Ni2AlZr2N5 (space group P1) by r2SCAN -> V/N 11.0 Å3/atom
CuInGe2P4 (space group Pmn2_1, orthorhombic) by r2SCAN+rVV10 -> V/N 20.4 Å3/atom
CoSnWO6 (space group P4_2nm, tetragonal) by r2SCAN+U+rVV10 -> V/N 11.3 Å3/atom
SiB4CO6 (space group F-43m) by r2SCAN -> V/N 7.4 Å3/atom